First-principles data

Task: estimate the HSE06 + spin-orbit coupling result for BiSe2 (space group C2/m).
Answer: intrinsic Seebeck coefficient at 600 K -16 μV/K and intrinsic Seebeck coefficient at 900 K 20 μV/K

Task: estimate the HSE06 + spin-orbit coupling result for Ru2SbAs3 (space group Pm).
Answer: intrinsic thermopower along the most conductive direction at 300 K 876 μV/K, intrinsic thermopower along the most conductive direction at 600 K 495 μV/K, intrinsic thermopower along the most conductive direction at 900 K 363 μV/K, undoped Seebeck coefficient along the second-best conducting direction at 300 K 120 μV/K, undoped Seebeck coefficient along the second-best conducting direction at 600 K -12 μV/K and undoped Seebeck coefficient along the second-best conducting direction at 900 K -61 μV/K

Task: estimate the HSE06 + spin-orbit coupling result for Cu3La3Sb4 (space group I-43d).
Answer: intrinsic Seebeck coefficient at 300 K -262 μV/K, intrinsic Seebeck coefficient at 600 K -165 μV/K and intrinsic Seebeck coefficient at 900 K -117 μV/K

Task: estimate the r2SCAN + spin-orbit coupling result for ZrTi2Ni4As4 (space group Pm) (remark: The undoped crystal's own electrons and holes change the coefficient by 10 μV/K or more up to 10²¹ per cm³ at 300 K, up to 10²¹ at 600 K and up to 10²¹ at 900 K, and the second set's often at heavier doping and lower temperature too. Those values, of which some even have their sign reversed, hang on the overlap, and on giving electrons and holes the same relaxation time. r2SCAN can close a real gap. HSE06 gives these bands no gap).
Answer: intrinsic thermopower along the most conductive direction at 300 K 33 μV/K, intrinsic thermopower along the most conductive direction at 600 K 46 μV/K, intrinsic thermopower along the most conductive direction at 900 K 46 μV/K, undoped Seebeck coefficient along the second-best conducting direction at 300 K -38 μV/K, undoped Seebeck coefficient along the second-best conducting direction at 600 K -57 μV/K and undoped Seebeck coefficient along the second-best conducting direction at 900 K -61 μV/K

Task: estimate the r2SCAN + spin-orbit coupling result for chalcopyrite SnZnAs2 (remark: The undoped crystal's own electrons and holes change the coefficient by 10 μV/K or more up to 10¹⁸ per cm³ at 600 K and up to 10¹⁹ at 900 K, and the second set's often at heavier doping and lower temperature too. Those values, of which some even have their sign reversed, hang on the gap, and on giving electrons and holes the same relaxation time. r2SCAN usually makes a gap too narrow. HSE06 gives these bands a gap of 0.71 eV).
Answer: a-axis Seebeck coefficient α_a (undoped, T = 300 K) -393 μV/K, a-axis Seebeck coefficient α_a (undoped, T = 600 K) -190 μV/K, a-axis Seebeck coefficient α_a (undoped, T = 900 K) -132 μV/K, c-axis Seebeck coefficient α_c (undoped, T = 300 K) -389 μV/K, c-axis Seebeck coefficient α_c (undoped, T = 600 K) -186 μV/K and c-axis Seebeck coefficient α_c (undoped, T = 900 K) -128 μV/K

Q: What does HSE06 + spin-orbit coupling give for TaSb2 (space group C2/m)?
A: The intrinsic Seebeck coefficient at 300 K is -16 μV/K, the intrinsic Seebeck coefficient at 600 K is -31 μV/K and the intrinsic Seebeck coefficient at 900 K is -36 μV/K.

Q: What does r2SCAN + spin-orbit coupling give for Li2CeN2 (space group P-3m1) (remark: The undoped crystal's own electrons and holes change the coefficient by 10 μV/K or more up to 10¹⁸ per cm³ at 900 K, and the second set's often at heavier doping and lower temperature too. Those values hang on the gap, and on giving electrons and holes the same relaxation time. r2SCAN usually makes a gap too narrow. HSE06 gives these bands a gap of 2.68 eV)?
A: The intrinsic Seebeck coefficient at 900 K is 785 μV/K.

Q: What does r2SCAN + spin-orbit coupling give for InSr (space group Fdd2) (remark: The undoped crystal's own electrons and holes change the coefficient by 10 μV/K or more up to 10²⁰ per cm³ at 300 K, up to 10²¹ at 600 K and up to 10²¹ at 900 K, and the second set's often at heavier doping and lower temperature too. Those values, of which some even have their sign reversed, hang on the overlap, and on giving electrons and holes the same relaxation time. r2SCAN can close a real gap. HSE06 gives these bands no gap)?
A: The intrinsic Seebeck coefficient at 300 K is -39 μV/K, the intrinsic Seebeck coefficient at 600 K is -65 μV/K and the intrinsic Seebeck coefficient at 900 K is -70 μV/K.

Task: estimate the HSE06 + spin-orbit coupling result for CaAu2SnSe4 (space group I222).
Answer: a-axis Seebeck coefficient α_a (undoped, T = 900 K) -684 μV/K, b-axis Seebeck coefficient α_b (undoped, T = 900 K) 42 μV/K and c-axis Seebeck coefficient α_c (undoped, T = 900 K) 432 μV/K

Task: estimate the r2SCAN + spin-orbit coupling result for La6Ge3S14 (space group P3).
Answer: a-axis Seebeck coefficient α_a (undoped, T = 900 K) -423 μV/K and c-axis Seebeck coefficient α_c (undoped, T = 900 K) -368 μV/K

Q: What does r2SCAN + spin-orbit coupling give for Ag2GeO3 (space group P2_12_12_1) (remark: The undoped crystal's own electrons and holes change the coefficient by 10 μV/K or more up to 10¹⁹ per cm³ at 600 K and up to 10²⁰ at 900 K, and the second set's often at heavier doping and lower temperature too. Those values, of which some even have their sign reversed, hang on the gap, and on giving electrons and holes the same relaxation time. r2SCAN usually makes a gap too narrow. HSE06 gives these bands a gap of 1.29 eV)?
A: The intrinsic Seebeck coefficient at 300 K is -401 μV/K, the intrinsic Seebeck coefficient at 600 K is -299 μV/K and the intrinsic Seebeck coefficient at 900 K is -243 μV/K.

Q: What does r2SCAN + spin-orbit coupling give for Sn5Rh6B2 (space group P-62m) (remark: The undoped crystal's own electrons and holes change the coefficient by 10 μV/K or more up to 10²¹ per cm³ at 300 K, up to 10²¹ at 600 K and up to 10²¹ at 900 K, and the second set's often at heavier doping and lower temperature too. Those values hang on the overlap, and on giving electrons and holes the same relaxation time. r2SCAN can close a real gap. HSE06 gives these bands no gap)?
A: The a-axis Seebeck coefficient α_a (undoped, T = 300 K) is -3 μV/K, the a-axis Seebeck coefficient α_a (undoped, T = 600 K) is -7 μV/K, the a-axis Seebeck coefficient α_a (undoped, T = 900 K) is -12 μV/K, the c-axis Seebeck coefficient α_c (undoped, T = 300 K) is 13 μV/K, the c-axis Seebeck coefficient α_c (undoped, T = 600 K) is 19 μV/K and the c-axis Seebeck coefficient α_c (undoped, T = 900 K) is 22 μV/K.

Task: estimate the HSE06 + spin-orbit coupling result for WCaON2 (space group P1).
Answer: intrinsic thermopower along the most conductive direction at 900 K -268 μV/K, undoped Seebeck coefficient along the second-best conducting direction at 900 K -664 μV/K and undoped Seebeck coefficient along the third-best conducting direction at 900 K 890 μV/K

Q: What does r2SCAN + spin-orbit coupling give for SnZnY (space group P6_3/mmc) (remark: The undoped crystal's own electrons and holes change the coefficient by 10 μV/K or more up to 10²¹ per cm³ at 300 K, up to 10²¹ at 600 K and up to 10²¹ at 900 K, and the second set's often at heavier doping and lower temperature too. Those values, of which some even have their sign reversed, hang on the overlap, and on giving electrons and holes the same relaxation time. r2SCAN can close a real gap. HSE06 gives these bands no gap)?
A: The intrinsic Seebeck coefficient at 300 K is -14 μV/K, the intrinsic Seebeck coefficient at 600 K is -22 μV/K and the intrinsic Seebeck coefficient at 900 K is -27 μV/K.

Q: What does HSE06 + spin-orbit coupling give for SrAg2Te2 (space group P-3m1)?
A: The intrinsic Seebeck coefficient at 900 K is -448 μV/K.

Task: estimate the r2SCAN + spin-orbit coupling result for β-PbCsBr3.
Answer: intrinsic Seebeck coefficient at 600 K -11 μV/K and intrinsic Seebeck coefficient at 900 K -18 μV/K